Relaxed structures from a DFT study of Al on Si's site next to Te on Si's site in Si (Fd-3m)

They can include metastable forms and reference structures, such as a clean host or a free molecule. Learned potentials proposed many of the starting structures, and made any amorphous part.

A periodic cell (AlSi214Te, net moment 1 μB), relaxed in HSE06:
216
Lattice="16.3327 0 0 0 0 16.3327 0 -16.3327 0" pbc="T T T"
Si 0.664 -15.635 0.716
Si 6.144 -15.646 0.698
Si 11.565 -15.649 0.685
Si 3.409 -12.911 0.698
Si 8.849 -12.927 0.684
Si 14.288 -12.927 0.683
Si 0.68 -10.203 0.683
Si 6.128 -10.205 0.684
Si 11.57 -10.204 0.682
Si 3.405 -7.49 0.685
Si 8.85 -7.485 0.682
Si 14.295 -7.48 0.676
Si 0.698 -4.782 0.699
Si 6.128 -4.767 0.683
Si 11.575 -4.759 0.676
Si 3.42 -2.058 0.716
Si 8.852 -2.042 0.683
Si 14.273 -2.024 0.699
Si 4.764 -14.291 2.046
Si 10.207 -14.289 2.045
Si 7.485 -11.569 2.044
Si 12.928 -11.565 2.043
Si 4.766 -8.848 2.045
Si 10.209 -8.845 2.043
Si 15.651 -8.843 2.042
Si 7.489 -6.126 2.043
Si 12.933 -6.122 2.039
Si 10.211 -3.404 2.042
Si 15.656 -3.398 2.032
Si 2.042 -0.68 2.047
Si 15.65 -14.269 2.065
Si 2.039 -11.556 2.055
Si 2.041 -6.142 2.059
Si 4.786 -3.405 2.065
Si 7.499 -0.683 2.055
Si 12.912 -0.681 2.059
Si 3.403 -15.652 3.406
Si 8.851 -15.649 3.41
Si 14.287 -15.649 3.406
Si 0.68 -12.916 3.417
Si 6.125 -12.929 3.406
Si 11.568 -12.928 3.403
Si 3.406 -10.203 3.41
Si 8.847 -10.207 3.403
Si 14.29 -10.204 3.402
Si 0.681 -7.496 3.413
Si 6.127 -7.486 3.403
Si 11.571 -7.484 3.4
Si 3.405 -4.768 3.406
Si 8.85 -4.765 3.402
Si 14.295 -4.76 3.396
Si 0.679 -2.043 3.403
Si 6.139 -2.042 3.417
Si 11.559 -2.041 3.413
Si 2.042 -14.288 4.764
Si 7.485 -14.29 4.766
Si 12.926 -14.289 4.764
Si 4.765 -11.569 4.766
Si 10.207 -11.568 4.764
Si 15.649 -11.561 4.768
Si 2.042 -8.85 4.767
Si 7.486 -8.848 4.764
Si 12.929 -8.846 4.762
Si 4.766 -6.128 4.764
Si 10.209 -6.126 4.762
Si 15.651 -6.125 4.76
Si 2.041 -3.405 4.762
Si 7.494 -3.406 4.768
Si 12.93 -3.404 4.76
Si 4.766 -0.68 4.764
Si 10.205 -0.68 4.767
Si 15.65 -0.681 4.762
Si 0.677 -15.65 6.119
Si 6.125 -15.652 6.124
Si 11.562 -15.649 6.12
Si 3.403 -12.93 6.124
Si 8.846 -12.929 6.125
Si 14.287 -12.927 6.122
Si 0.678 -10.204 6.12
Si 6.126 -10.209 6.125
Si 11.568 -10.207 6.124
Si 3.406 -7.493 6.12
Si 8.847 -7.486 6.124
Si 14.29 -7.485 6.121
Si 0.68 -4.767 6.12
Si 6.128 -4.768 6.122
Si 11.57 -4.765 6.121
Si 3.404 -2.045 6.119
Si 8.851 -2.044 6.121
Si 14.288 -2.042 6.12
Si 4.765 -14.289 7.484
Si 10.206 -14.29 7.486
Si 15.649 -14.289 7.478
Si 2.043 -11.557 7.474
Si 7.485 -11.57 7.486
Si 12.927 -11.569 7.486
Si 15.649 -8.851 7.478
Si 4.765 -8.849 7.486
Si 10.207 -8.848 7.485
Si 2.039 -6.138 7.472
Si 7.485 -6.127 7.486
Si 12.928 -6.126 7.482
Si 4.765 -3.405 7.478
Si 10.203 -3.406 7.478
Si 15.646 -3.408 7.478
Si 2.04 -0.682 7.475
Si 7.498 -0.679 7.474
Si 12.917 -0.683 7.472
Si 3.4 -15.655 8.837
Si 8.848 -15.652 8.847
Si 14.273 -15.646 8.827
Si 0.669 -12.906 8.823
Si 6.123 -12.932 8.849
Si 11.566 -12.929 8.846
Si 3.403 -10.207 8.847
Si 8.846 -10.209 8.846
Si 14.287 -10.205 8.844
Si 0.68 -7.501 8.832
Si 6.125 -7.489 8.846
Si 11.568 -7.486 8.844
Si 3.409 -4.781 8.827
Si 8.849 -4.768 8.844
Si 14.288 -4.767 8.844
Si 6.148 -2.053 8.823
Si 0.678 -2.044 8.831
Si 11.554 -2.042 8.832
Si 7.487 -14.289 10.206
Si 12.925 -14.291 10.208
Si 2.054 -14.247 10.163
Si 4.765 -11.568 10.206
Si 10.206 -11.569 10.207
Si 15.649 -11.562 10.206
Si 2.042 -8.847 10.205
Si 7.485 -8.849 10.207
Si 12.926 -8.848 10.206
Si 4.764 -6.129 10.208
Si 10.207 -6.128 10.206
Si 15.65 -6.148 10.186
Si 2.013 -3.449 10.171
Si 7.493 -3.405 10.206
Si 12.907 -3.405 10.186
Si 4.808 -0.668 10.163
Si 10.207 -0.68 10.205
Si 15.606 -0.709 10.171
Si 0.51 -15.486 11.403
Si 3.569 -2.212 11.403
Si 6.134 -15.655 11.572
Si 11.565 -15.652 11.569
Si 3.4 -12.92 11.572
Si 8.848 -12.93 11.569
Si 14.273 -12.91 11.563
Si 0.677 -10.202 11.567
Si 6.125 -10.207 11.569
Si 11.562 -10.203 11.566
Si 3.403 -7.489 11.569
Si 8.851 -7.493 11.566
Si 14.287 -7.49 11.566
Si 0.664 -4.8 11.552
Si 6.144 -4.781 11.563
Si 11.565 -4.768 11.566
Si 14.255 -2.058 11.552
Si 8.852 -2.045 11.567
Si 10.207 -14.289 12.93
Si 4.808 -14.247 12.917
Si 2.04 -11.558 12.932
Si 7.498 -11.557 12.928
Si 12.917 -11.556 12.932
Si 10.204 -8.85 12.929
Si 4.766 -8.847 12.93
Si 15.65 -8.845 12.93
Si 2.042 -6.13 12.93
Si 7.499 -6.138 12.932
Si 12.912 -6.142 12.93
Si 15.595 -3.459 12.857
Si 10.21 -3.405 12.93
Si 7.497 -0.682 12.932
Si 12.925 -0.68 12.93
Te 2.092 -0.63 12.88
Si 15.606 -14.254 12.959
Si 4.801 -3.449 12.959
Si 8.852 -15.65 14.294
Si 14.255 -15.635 14.308
Si 0.678 -12.914 14.294
Si 6.148 -12.906 14.302
Si 11.554 -12.916 14.292
Si 3.404 -10.202 14.294
Si 8.851 -10.204 14.293
Si 14.288 -10.203 14.291
Si 0.679 -7.486 14.293
Si 6.139 -7.501 14.292
Si 11.559 -7.496 14.291
Si 3.42 -4.8 14.308
Si 8.852 -4.767 14.291
Si 14.273 -4.782 14.274
Si 6.14 -2.044 14.294
Si 11.568 -2.043 14.293
Al 0.539 -2.183 14.433
Si 3.569 -15.486 14.461
Si 15.656 -6.115 15.648
Si 12.94 -3.398 15.648
Si 2.013 -14.254 15.699
Si 7.493 -14.289 15.655
Si 12.907 -14.269 15.654
Si 4.765 -11.562 15.655
Si 10.203 -11.561 15.655
Si 15.646 -11.561 15.658
Si 7.494 -8.851 15.655
Si 2.041 -8.845 15.654
Si 12.93 -8.843 15.654
Si 4.786 -6.148 15.654
Si 10.211 -6.125 15.654
Si 2.115 -3.459 15.709
Si 7.494 -3.408 15.658
Si 4.801 -0.709 15.699
Si 10.21 -0.681 15.654
Si 15.595 -0.607 15.709

A periodic cell (AlSi214Te, charge +1), relaxed in HSE06:
216
Lattice="16.3327 0 0 0 0 16.3327 0 -16.3327 0" pbc="T T T"
Si 0.68 -15.648 0.678
Si 6.133 -15.648 0.685
Si 11.568 -15.649 0.679
Si 3.405 -12.927 0.681
Si 8.848 -12.928 0.679
Si 14.288 -12.929 0.678
Si 0.681 -10.202 0.686
Si 6.126 -10.208 0.681
Si 11.567 -10.209 0.679
Si 3.405 -7.487 0.682
Si 8.847 -7.487 0.681
Si 14.287 -7.494 0.685
Si 0.681 -4.767 0.681
Si 6.126 -4.766 0.682
Si 11.566 -4.766 0.681
Si 3.406 -2.042 0.681
Si 8.841 -2.042 0.686
Si 14.288 -2.041 0.678
Si 4.768 -14.286 2.038
Si 10.208 -14.288 2.039
Si 15.652 -14.288 2.038
Si 2.045 -11.564 2.039
Si 7.487 -11.568 2.04
Si 12.927 -11.569 2.039
Si 4.765 -8.847 2.041
Si 10.207 -8.848 2.04
Si 15.649 -8.849 2.04
Si 2.042 -6.126 2.039
Si 7.486 -6.126 2.041
Si 12.925 -6.129 2.038
Si 4.766 -3.403 2.039
Si 10.203 -3.406 2.039
Si 15.648 -3.405 2.034
Si 2.044 -0.676 2.034
Si 7.488 -0.677 2.039
Si 12.927 -0.68 2.038
Si 3.405 -15.649 3.393
Si 8.842 -15.648 3.394
Si 14.283 -15.644 3.396
Si 0.676 -12.919 3.393
Si 6.126 -12.927 3.402
Si 11.566 -12.927 3.399
Si 3.405 -10.207 3.402
Si 8.847 -10.208 3.402
Si 14.287 -10.203 3.394
Si 0.684 -7.497 3.391
Si 6.126 -7.487 3.401
Si 11.566 -7.487 3.402
Si 3.408 -4.769 3.397
Si 8.846 -4.766 3.402
Si 14.288 -4.766 3.393
Si 0.679 -2.04 3.386
Si 6.136 -2.045 3.391
Si 11.558 -2.037 3.393
Si 2.051 -14.273 4.745
Si 15.64 -6.15 4.739
Si 2.039 -3.4 4.743
Si 12.912 -3.412 4.746
Si 4.789 -0.668 4.739
Si 15.652 -0.681 4.743
Si 7.489 -14.286 4.759
Si 12.925 -14.286 4.761
Si 4.766 -11.565 4.761
Si 10.207 -11.568 4.762
Si 15.65 -11.555 4.75
Si 12.925 -8.85 4.759
Si 2.042 -8.849 4.762
Si 7.486 -8.847 4.762
Si 4.765 -6.126 4.762
Si 10.205 -6.127 4.761
Si 7.488 -3.403 4.762
Si 10.194 -0.679 4.75
Si 0.649 -15.609 6.091
Si 6.135 -15.649 6.122
Si 11.545 -15.648 6.103
Si 3.403 -12.921 6.124
Si 8.846 -12.927 6.123
Si 14.287 -12.906 6.103
Si 0.681 -10.208 6.121
Si 6.126 -10.207 6.123
Si 11.566 -10.207 6.123
Si 3.408 -7.492 6.119
Si 8.846 -7.487 6.123
Si 14.288 -7.495 6.122
Si 0.703 -4.81 6.078
Si 6.131 -4.769 6.119
Si 11.56 -4.764 6.124
Si 3.449 -2.063 6.078
Si 8.847 -2.042 6.121
Si 14.248 -2.01 6.091
Si 15.516 -3.549 7.339
Si 2.189 -0.544 7.339
Si 4.782 -14.273 7.476
Si 10.204 -14.286 7.484
Si 15.636 -14.251 7.471
Si 2.041 -11.565 7.486
Si 7.489 -11.564 7.483
Si 12.925 -11.565 7.484
Si 15.648 -8.854 7.483
Si 4.765 -8.849 7.486
Si 10.203 -8.85 7.483
Si 2.039 -6.146 7.488
Si 7.488 -6.126 7.486
Si 12.912 -6.143 7.476
Si 4.785 -3.4 7.488
Si 10.204 -3.402 7.486
Si 7.493 -0.676 7.483
Si 12.89 -0.665 7.471
Si 8.849 -15.648 8.848
Si 14.225 -15.586 8.772
Si 0.679 -12.921 8.848
Si 11.547 -12.908 8.848
Si 3.406 -10.208 8.847
Si 8.841 -10.202 8.847
Si 14.288 -10.21 8.848
Si 0.679 -7.503 8.848
Si 6.136 -7.497 8.843
Si 3.449 -4.81 8.825
Si 8.847 -4.767 8.847
Te 0.701 -2.061 8.827
Si 6.142 -2.04 8.848
Si 11.56 -2.04 8.848
Si 3.436 -15.609 8.879
Si 6.135 -12.919 8.851
Si 11.558 -7.496 8.851
Si 14.248 -4.797 8.879
Si 2.056 -14.251 10.224
Si 7.49 -14.288 10.209
Si 12.905 -14.266 10.194
Si 4.777 -11.555 10.21
Si 10.195 -11.556 10.209
Si 15.649 -11.567 10.211
Si 2.044 -8.854 10.212
Si 12.927 -8.851 10.209
Si 7.488 -8.849 10.211
Si 4.789 -6.15 10.22
Si 10.194 -6.138 10.21
Si 15.652 -6.145 10.208
Si 7.493 -3.405 10.212
Si 12.89 -3.417 10.224
Si 4.784 -0.681 10.208
Si 10.206 -0.677 10.211
Si 2.188 -3.549 10.344
Al 15.478 -0.506 10.383
Si 11.575 -15.654 11.567
Si 0.756 -15.586 11.636
Si 6.132 -15.644 11.577
Si 3.425 -12.906 11.573
Si 8.849 -12.929 11.572
Si 14.293 -12.936 11.567
Si 0.68 -10.21 11.573
Si 6.133 -10.203 11.573
Si 11.568 -10.21 11.572
Si 3.405 -7.495 11.572
Si 8.842 -7.494 11.573
Si 14.283 -7.493 11.577
Si 0.649 -4.797 11.612
Si 6.134 -4.766 11.572
Si 11.545 -4.786 11.573
Si 14.225 -2.117 11.636
Si 3.436 -2.01 11.612
Si 8.849 -2.041 11.573
Si 4.766 -14.286 12.935
Si 10.212 -14.293 12.928
Si 2.043 -11.565 12.936
Si 7.489 -11.569 12.933
Si 12.932 -11.573 12.928
Si 4.768 -8.85 12.936
Si 15.652 -8.851 12.933
Si 10.208 -8.85 12.933
Si 2.051 -6.143 12.948
Si 7.489 -6.129 12.935
Si 12.925 -6.127 12.935
Si 4.782 -3.412 12.948
Si 10.204 -3.404 12.936
Si 7.49 -0.68 12.933
Si 15.666 -14.266 12.956
Si 15.636 -3.417 12.97
Si 2.056 -0.665 12.97
Si 12.905 -0.694 12.956
Si 14.293 -15.654 14.285
Si 3.425 -15.648 14.315
Si 8.849 -15.649 14.292
Si 0.679 -12.908 14.313
Si 6.128 -12.927 14.294
Si 11.57 -12.931 14.29
Si 3.405 -10.207 14.295
Si 8.848 -10.209 14.293
Si 14.288 -10.21 14.292
Si 0.676 -7.496 14.302
Si 6.126 -7.487 14.294
Si 11.566 -7.489 14.294
Si 3.403 -4.764 14.3
Si 8.846 -4.766 14.295
Si 14.287 -4.786 14.315
Si 0.679 -2.04 14.3
Si 6.135 -2.037 14.302
Si 11.547 -2.04 14.313
Si 12.932 -14.293 15.648
Si 2.043 -14.286 15.656
Si 7.489 -14.288 15.652
Si 4.766 -11.568 15.653
Si 10.209 -11.57 15.651
Si 15.651 -11.556 15.665
Si 2.045 -8.85 15.657
Si 7.487 -8.848 15.653
Si 12.927 -8.85 15.652
Si 4.766 -6.127 15.656
Si 10.207 -6.127 15.653
Si 15.65 -6.138 15.667
Si 2.041 -3.402 15.656
Si 7.489 -3.406 15.657
Si 12.925 -3.404 15.656
Si 4.777 -0.679 15.667
Si 10.195 -0.679 15.665
Si 15.649 -0.677 15.654

A periodic cell (AlSi214Te, charge +1), relaxed in HSE06:
216
Lattice="16.3327 0 0 0 0 16.3327 0 -16.3327 0" pbc="T T T"
Si 0.665 -15.637 0.719
Si 6.144 -15.642 0.697
Si 11.566 -15.65 0.685
Si 3.413 -12.911 0.697
Si 8.851 -12.925 0.685
Si 14.287 -12.927 0.684
Si 0.681 -10.203 0.682
Si 6.13 -10.204 0.685
Si 11.57 -10.204 0.682
Si 3.405 -7.489 0.685
Si 8.85 -7.485 0.682
Si 14.294 -7.481 0.677
Si 0.695 -4.788 0.705
Si 6.128 -4.768 0.684
Si 11.574 -4.761 0.677
Si 3.418 -2.057 0.719
Si 8.851 -2.041 0.682
Si 14.266 -2.027 0.705
Si 4.765 -14.29 2.049
Si 10.208 -14.288 2.044
Si 7.488 -11.567 2.044
Si 12.928 -11.565 2.043
Si 4.767 -8.847 2.044
Si 10.21 -8.845 2.043
Si 15.65 -8.844 2.042
Si 7.49 -6.127 2.043
Si 12.932 -6.123 2.039
Si 10.211 -3.405 2.042
Si 15.655 -3.4 2.035
Si 2.041 -0.681 2.05
Si 15.649 -14.268 2.065
Si 2.038 -11.558 2.051
Si 2.041 -6.146 2.063
Si 4.786 -3.406 2.065
Si 7.496 -0.684 2.051
Si 12.909 -0.681 2.063
Si 3.403 -15.652 3.406
Si 8.85 -15.648 3.406
Si 14.286 -15.65 3.405
Si 0.679 -12.916 3.416
Si 6.128 -12.927 3.405
Si 11.569 -12.927 3.403
Si 3.407 -10.205 3.406
Si 8.849 -10.206 3.403
Si 14.289 -10.204 3.401
Si 0.68 -7.498 3.415
Si 6.128 -7.486 3.403
Si 11.571 -7.484 3.4
Si 3.405 -4.768 3.405
Si 8.85 -4.766 3.401
Si 14.294 -4.761 3.397
Si 0.678 -2.044 3.404
Si 6.139 -2.043 3.416
Si 11.557 -2.042 3.415
Si 2.042 -14.287 4.763
Si 7.487 -14.288 4.764
Si 12.927 -14.288 4.763
Si 4.766 -11.567 4.764
Si 10.208 -11.567 4.763
Si 15.649 -11.56 4.767
Si 2.043 -8.851 4.768
Si 7.488 -8.846 4.763
Si 12.929 -8.845 4.761
Si 4.767 -6.127 4.763
Si 10.21 -6.126 4.761
Si 15.65 -6.125 4.761
Si 2.042 -3.405 4.76
Si 7.495 -3.406 4.767
Si 12.93 -3.405 4.761
Si 4.768 -0.68 4.763
Si 10.203 -0.679 4.768
Si 15.649 -0.68 4.76
Si 6.127 -15.651 6.121
Si 0.677 -15.649 6.116
Si 11.565 -15.648 6.121
Si 3.404 -12.928 6.121
Si 8.848 -12.928 6.123
Si 14.287 -12.925 6.12
Si 0.678 -10.205 6.122
Si 6.127 -10.207 6.123
Si 11.569 -10.206 6.122
Si 3.407 -7.49 6.121
Si 8.849 -7.486 6.122
Si 14.289 -7.485 6.121
Si 0.681 -4.766 6.12
Si 6.13 -4.768 6.121
Si 11.57 -4.765 6.121
Si 3.406 -2.045 6.116
Si 8.85 -2.044 6.122
Si 14.289 -2.041 6.12
Si 4.77 -14.285 7.479
Si 10.208 -14.288 7.484
Si 15.65 -14.288 7.475
Si 2.046 -11.557 7.473
Si 7.488 -11.567 7.483
Si 12.928 -11.567 7.484
Si 15.649 -8.85 7.477
Si 4.766 -8.847 7.484
Si 10.208 -8.846 7.484
Si 2.038 -6.134 7.475
Si 7.488 -6.127 7.484
Si 12.928 -6.127 7.482
Si 4.767 -3.405 7.475
Si 10.204 -3.406 7.476
Si 15.645 -3.409 7.478
Si 2.041 -0.681 7.468
Si 7.498 -0.676 7.473
Si 12.92 -0.684 7.475
Si 3.401 -15.654 8.825
Si 8.85 -15.651 8.844
Si 14.274 -15.641 8.828
Si 0.669 -12.904 8.821
Si 6.127 -12.928 8.844
Si 11.566 -12.927 8.843
Si 3.404 -10.205 8.844
Si 8.848 -10.207 8.844
Si 14.287 -10.204 8.841
Si 0.679 -7.499 8.832
Si 6.128 -7.488 8.843
Si 11.569 -7.486 8.844
Si 3.413 -4.781 8.828
Si 8.851 -4.768 8.841
Si 14.287 -4.768 8.843
Si 6.151 -2.053 8.821
Si 0.682 -2.04 8.826
Si 11.555 -2.043 8.832
Si 7.492 -14.285 10.201
Si 12.922 -14.29 10.206
Si 2.064 -14.244 10.16
Si 4.77 -11.562 10.201
Si 10.208 -11.567 10.205
Si 15.65 -11.559 10.204
Si 2.042 -8.846 10.203
Si 7.487 -8.847 10.205
Si 12.927 -8.847 10.205
Si 4.765 -6.133 10.206
Si 10.208 -6.127 10.205
Si 15.649 -6.148 10.185
Si 2.011 -3.445 10.173
Si 7.496 -3.405 10.204
Si 12.907 -3.406 10.185
Si 4.811 -0.658 10.161
Si 10.209 -0.68 10.203
Si 15.61 -0.711 10.173
Si 0.545 -15.504 11.421
Si 3.55 -2.177 11.421
Si 6.147 -15.654 11.57
Si 11.565 -15.652 11.569
Si 3.401 -12.908 11.57
Si 8.85 -12.927 11.568
Si 14.274 -12.911 11.558
Si 0.677 -10.199 11.565
Si 6.127 -10.205 11.568
Si 11.565 -10.204 11.565
Si 3.403 -7.489 11.569
Si 8.85 -7.49 11.565
Si 14.286 -7.489 11.567
Si 0.665 -4.803 11.554
Si 6.144 -4.781 11.558
Si 11.566 -4.768 11.567
Si 14.252 -2.057 11.554
Si 8.855 -2.045 11.565
Si 10.208 -14.287 12.929
Si 4.811 -14.244 12.907
Si 2.041 -11.551 12.93
Si 7.498 -11.557 12.925
Si 12.92 -11.558 12.933
Si 10.203 -8.851 12.929
Si 4.768 -8.846 12.929
Si 15.649 -8.844 12.93
Si 2.041 -6.133 12.93
Si 7.497 -6.135 12.933
Si 12.909 -6.146 12.93
Si 15.586 -3.468 12.854
Si 10.211 -3.405 12.93
Te 2.062 -0.66 12.909
Si 7.503 -0.681 12.93
Si 12.921 -0.681 12.93
Si 15.61 -14.257 12.961
Si 4.798 -3.445 12.961
Si 8.855 -15.649 14.294
Si 14.252 -15.637 14.306
Si 0.681 -12.909 14.29
Si 6.151 -12.904 14.302
Si 11.555 -12.915 14.292
Si 3.406 -10.2 14.294
Si 8.85 -10.205 14.293
Si 14.289 -10.203 14.291
Si 0.678 -7.487 14.294
Si 6.139 -7.499 14.292
Si 11.557 -7.498 14.292
Si 3.418 -4.803 14.306
Si 8.852 -4.766 14.291
Si 14.267 -4.788 14.277
Si 6.146 -2.041 14.29
Si 11.568 -2.044 14.294
Si 3.55 -15.505 14.426
Al 0.507 -2.215 14.465
Si 15.655 -6.118 15.649
Si 12.937 -3.4 15.649
Si 2.01 -14.257 15.694
Si 7.496 -14.288 15.655
Si 12.907 -14.268 15.655
Si 4.767 -11.559 15.655
Si 10.204 -11.56 15.655
Si 15.645 -11.562 15.659
Si 7.495 -8.851 15.655
Si 2.042 -8.844 15.655
Si 12.93 -8.844 15.654
Si 4.787 -6.148 15.655
Si 10.211 -6.125 15.654
Si 2.117 -3.469 15.718
Si 7.493 -3.41 15.659
Si 4.798 -0.712 15.694
Si 10.211 -0.68 15.655
Si 15.586 -0.605 15.718
